First-principles data

[r2SCAN+D3(BJ)] trigonal Ge₃S₂Se₄ [P3m1]: density = 5.057 g/cm³, mean distance to the nearest neighbour = 2.496 Å, lattice constant a = 3.533 Å, lattice constant c = 18.16 Å, mean distance from the Ge site to its 6 nearest neighbours = 2.505 Å
[N12] tetragonal HgWO₄ [I4₁/a] (remark: doubtful): hole mass (harmonic mean over directions) = 2.574 m_e
[r2SCAN+rVV10] ReMoS4 [Amm2] (remark: doubtful: it includes the strain energy of another functional's geometry): formation energy = -0.73 eV/atom
[PET-OMAD-S (machine-learned potential)] monoclinic Zn₃AsI₃ [Pm]: shear modulus (Hill average) = 14.88 GPa, Young's modulus (Hill average) = 37.50 GPa, Poisson's ratio (Hill average) = 0.260, longitudinal speed of sound in a polycrystal = 2.992 km/s, transverse speed of sound in a polycrystal = 1.703 km/s, elastic Debye temperature = 181.1 K
[r2SCAN] tetragonal Be₅Se₂Te₃ [I-4m2], at a pressure of 6 GPa (remark: without LO-TO splitting): highest zone-center phonon frequency = 607 cm-1
[vdW-DF2] NbWMoO9 [P3m1] (remark: doubtful: it includes the strain energy of another functional's geometry): formation energy = -2.34 eV/atom
[PBEsol] triclinic PdNiAuIn [P-1]: volume = 15.3 Å³/atom
[vdW-DF3-opt1] tetragonal CuAg [P4/nmm] (remark: doubtful): mean Fermi velocity = 10.88 10⁵ m/s